Computed values

Formula; Symmetry; System; Theory; Remark; Highest-frequency Γ mode without LO–TO splitting [1/cm]
VPt3; Pm-3m; -2% uniaxial strain along [111]; r²SCAN; without LO-TO splitting; 206